Ge(111), with one H on each top Ge atom, etch step (*Ge)SiH2(OH) + HF(g) → *GeH + SiH2F(OH)(g) (HF breaking the last Si-Ge back bond), 1.25 nm² cell
functional: HSE06-D3(BJ)//r2SCAN+rVV10
remark: r2SCAN+rVV10 missed its lab check on barriers
activation barrier (from the adsorbed state): 1.65 eV
transition-state energy (relative to the separated reactants): 1.25 eV
reverse barrier (from the adsorbed products): 2.38 eV

otherwise clean InAs(110) surface, reaction AsH2* → AsH* + H* (decomposition of an adsorbed fragment; the group's H moves to a surface As atom that is three or more bonds from its site) at two bonded surface atoms (In-AsH2 and As-H), 1.57 nm² cell
functional: HSE06-D3(BJ)//r2SCAN+rVV10
remark: r2SCAN+rVV10 missed its lab check on barriers; a higher saddle may lie on the way; the surface rearranged as it relaxed
activation barrier: 1.24 eV
reverse barrier: 0.35 eV

amorphous Ta2O5 with 4.7 OH per nm², reaction O-H* + AlCl3 → O-AlCl2* + HCl (first ligand exchange), 1.27 nm² cell
functional: ωB97M-V//r2SCAN+rVV10
remark: r2SCAN+rVV10 missed its lab check on barriers; a higher saddle may lie on the way; one patch of a glass that a learned potential made; other bonds change too
activation barrier (from the adsorbed state): 1.18 eV

amorphous SiO2 with 4.1 OH per nm², etch step (*O)Si(OH)3 + H2O(g) → *OH + Si(OH)4(g) (H2O breaking the last Si-O back bond, with a neighbouring group of the surface as the proton's relay; once the site has reacted with 1 H2O), at a site where one Si atom starts bonded to O at 1.61, O at 1.62, O at 1.63, O at 1.64 Å, 1.45 nm² cell
functional: ωB97M-V//r2SCAN+rVV10
remark: r2SCAN+rVV10 missed its lab check on barriers; a higher saddle may lie on the way; one patch of a glass that a learned potential made; one site of one small amorphous model; the surface is metastable, as it has a lower form
activation barrier (from the adsorbed state): 1.47 eV
overall barrier (largest rise from any state to a later one, desorption included): 1.49 eV

hydroxylated rutile SnO2(110) with 4.7 terminal OH and 4.7 bridging OH per nm², reaction O-Sn(iPr)(NMe2)2* + H2O → O-Sn(iPr)(NMe2)(OH)* + HNMe2 (co-reactant's ligand exchange; following O-H* + Sn(iPr)(NMe2)3 → O-Sn(iPr)(NMe2)2* + HNMe2; the grafted Sn is bonded to one O of the surface), 1.29 nm² cell
functional: r2SCAN+rVV10
remark: this method missed its lab check on barriers; a lower path may exist; sensitive to the slab's thickness
activation barrier (from the adsorbed state): 0.38 eV
transition-state energy (relative to the separated reactants): -0.32 eV

Si(110) with a full layer of F, one on each top Si atom, etch step (*Si)SiF3 + Cl(g) → *Si• + SiClF3(g) (Cl• breaking the last Si-Si back bond; once the site has reacted with 2 F2), 1.25 nm² cell
functional: HSE06-D3(BJ)//r2SCAN+rVV10 with a CCSD(T) cluster correction
remark: this method missed its lab check on barriers; a barrierless path may exist; semilocal DFT tends to lower or remove radicals' barriers
activation barrier (from the adsorbed state): 0.55 eV

(0001) surface of β-Si3N4 covered with NH2 (6.0 nm⁻²) and NH (6.0 nm⁻²), reaction N-H* + Ge(NMe2)4 → N-Ge(NMe2)3* + HNMe2 (first ligand exchange), 1.50 nm² cell
functional: r2SCAN+rVV10
remark: this method missed its lab check on barriers
activation barrier (from the adsorbed state): 1.91 eV
transition-state energy (relative to the separated reactants): 1.15 eV
reverse barrier (from the adsorbed products): 1.93 eV
overall barrier (largest rise from any state to a later one, desorption included): 1.91 eV

hydroxylated MgO(111), with 13.1 bridging OH per nm², reaction O-H* + Si2Cl6 → O-Si(SiCl3)Cl2* + HCl (first ligand exchange; SiCl3 = trichlorosilyl), 0.91 nm² cell
functional: HSE06-D3(BJ)//r2SCAN+rVV10
remark: r2SCAN+rVV10 missed its lab check on barriers
activation barrier (from the start of the path): 0.43 eV
transition-state energy (relative to the separated reactants): -0.19 eV
reverse barrier (from an intermediate): 2.07 eV
overall barrier (largest rise from any state to a later one, desorption included): 0.68 eV

wurtzite-phase ZnO(0001) ALD starting surface with 5.6 bridging hydroxyls (OH) per nm², reaction O-H* + Zn(acac)2 → O-Zn(acac)* + Hacac (first ligand exchange), 1.08 nm² cell
functional: HSE06-D3(BJ)//r2SCAN+rVV10
remark: r2SCAN+rVV10 missed its lab check on barriers; crowded by its periodic images; the polar slab has an unscreened field
activation barrier (from the adsorbed state): 1.32 eV
transition-state energy (relative to the separated reactants): -0.91 eV
reverse barrier (from the adsorbed state): 0.70 eV

clean AlN(10-10) surface, reaction SiH4(g) → SiH3* + H* (dissociative adsorption; SiH3 goes to the Al atom and H to the N atom) at two top atoms that face each other across a trough (bare Al and bare N), 1.23 nm² cell
functional: RPBE//r2SCAN+rVV10
remark: r2SCAN+rVV10 missed its lab check on barriers
activation barrier (from the adsorbed state): 0.54 eV
transition-state energy (relative to the separated reactants): 0.51 eV
reverse barrier: 1.55 eV

zinc-blende ZnS(110), with one H2S for each top Zn, a third of them split into SH and H, etch step *Zn + *SH + HI(g) → *Zn-I + H2S(g) (HI turning SH into H2S), 1.22 nm² cell
functional: RPBE//r2SCAN+rVV10
remark: not checked against measurements; a higher saddle may lie on the way; no saddle was found
activation barrier (from the start of the path): 0.40 eV

clean Si(001)-2×1 apart from a top layer of Ge, reaction C3H7* → H* + C3H6(g) (β-hydride elimination; the group's β H atom goes to a surface Ge atom that is two bonds from its site) at the two atoms of one dimer (Ge-C3H7 and Ge-H), 2.36 nm² cell
functional: RPBE//r2SCAN+rVV10
remark: not checked against measurements; a spin crossing wasn't calculated; a state with two lone dangling bonds may have a lower, spin-polarized form
activation barrier: 1.55 eV
reverse barrier (from the adsorbed products): 0.38 eV
overall barrier (largest rise from any state to a later one, desorption included): 1.55 eV

InN(0001) with co-adsorbed H on surrounding sites, reaction CH3* + H* → CH4(g) (recombinative desorption) at two neighbouring top atoms (In-CH3 and In-H), H on three top atoms in four, 1.30 nm² cell
functional: RPBE//r2SCAN+rVV10
remark: r2SCAN+rVV10 missed its lab check on barriers
activation barrier: 1.71 eV

hydroxylated anatase TiO2(001) (4.7 terminal OH nm⁻²), reaction O-H* + Zr(NMe2)4 → O-Zr(NMe2)3* + HNMe2 (first ligand exchange), 1.28 nm² cell
functional: r2SCAN+rVV10
remark: this method missed its lab check on barriers; no saddle was found
activation barrier (from the start of the path): 0.00 eV

hydroxylated α-Al2O3(0001) surface with 5.1 nm⁻² terminal and 5.1 nm⁻² bridging OH, reaction O-H* + GaMe3 → O-GaMe2* + CH4 (first ligand exchange), 1.37 nm² cell
functional: r2SCAN+rVV10
remark: this method missed its lab check on barriers
activation barrier (from the adsorbed state): 0.74 eV
transition-state energy (relative to the separated reactants): -0.25 eV
reverse barrier (from the adsorbed products): 1.69 eV

clean GaN(000-1)-2×2 with Ga adatoms, reaction B(C2H5)3(g) → B(C2H5)2* + C2H5* (dissociative adsorption; B(C2H5)2 goes to the N rest atom and C2H5 to the Ga adatom) at an adatom and the nearest rest atom (bare Ga and bare N), 1.05 nm² cell
functional: r2SCAN+rVV10
remark: this method missed its lab check on barriers
activation barrier (from the adsorbed state): 0.39 eV
transition-state energy (relative to the separated reactants): -0.73 eV
reverse barrier: 2.44 eV
overall barrier (largest rise from any state to a later one): 0.39 eV